Crystal & Space group & System & Functional & Remark & Result \\
\hline
trigonal S3Se2Ta2Te3W2 & P3m1 & - & optB88-vdW & - & electronic DOS in a window of about ±0.4 eV centered on the Fermi energy 0.498 states/eV per atom \\
orthorhombic AsNb2P & Imm2 & silicon on the arsenic site (SiAs), substitution level 1/9 & GGA-PBEsol & doubtful & substitution energy 0.8 eV \\
trigonal Ge2SSe2Sn & P3m1 & neutral selenium-on-sulfur antisite defect (SeS), supercell size: 24 atoms & GGA-PBEsol & - & mean outward NN displacement Δr around the defect 0.049 Å; largest displacement magnitude among host-lattice atoms 0.072 Å \\
trigonal CdMgSSe & P3m1 & neutral vacancy on the magnesium sublattice (VMg), 36-atom simulation cell, with respect to the elemental phases & LDA & doubtful: it includes the strain energy of another functional's geometry & energy of formation 5.5 eV \\
1T-HfSe2 & P-3m1 & sheet, 2 layers & r²SCAN & - & electron affinity (EA) 5.0 eV \\
rhombohedral Al3Co3Ti2 (11-20) surface & R3m & thickness t = 5.5 Å & GGA-PBEsol & - & mean nearest-neighbour (NN) spacing 2.440 Å; distance between the top and bottom atomic planes of the slab 4.397 Å; minimum distance between any two atoms 2.231 Å \\
rock salt NTi (110) surface & - & thickness t = 4.5 Å & GGA-PBEsol & - & electronic DOS in a window of about ±0.2 eV centered on the Fermi energy 0.551 states/eV per atom \\
β-cristobalite O2Si & I-42d & neutral vacancy on the silicon sublattice (VSi), supercell size: 24 atoms, chemical potential limit: O-rich & r2SCAN+rVV10 & doubtful: it includes the strain energy of another functional's geometry & energy of formation 7.2 eV \\
cubic CuIn2O4 & Fd-3m & neutral interstitial indium (In_i), supercell size: 28 atoms & r²SCAN & doubtful & electronic DOS in a window of about ±0.4 eV centered on the Fermi energy 0.154 states/eV per atom; near-E_F spin polarization -85.56 % \\
rhombohedral Pb2S3SeSn2 & R3m & phosphorus on the sulfur site (PS) (next to 6 Sn), substitution level 1/12 & r²SCAN & - & substitution energy 1.2 eV \\
tetragonal BiIO & - & nanosheet, 1-layer & PBE+D3(BJ) & - & energy of cleavage 0.3 J/m2 \\
hexagonal Al6GeSi & P-6m2 & zinc on the germanium site (ZnGe), 25% Zn doping & PW91 & - & electronic DOS in a window of about ±0.4 eV centered on the Fermi energy 0.426 states/eV per atom \\
Ni3Sn4 & C2/m & (110) surface, 7.8 Å film & GGA-PBEsol & doubtful: it includes the strain energy of another functional's geometry & specific surface energy 1.3 J/m2 \\
NbMoRu2 & P4/mmm & Mn substituting for Nb, 1 in 8 & PET-OMat-S (machine-learned potential) & - & substitution energy -0.2 eV \\
B2Lu & - & (11-20) slab, ca. 10 Å thick, outermost lutetium exchanged for yttrium & LDA & - & electronic DOS in a window of about ±0.2 eV centered on the Fermi energy 0.444 states/eV per atom \\
monoclinic Ge2P3Si & Cm & nanosheet, 2-layer slab & HSE06@PBE & - & ionisation energy 5.3 eV \\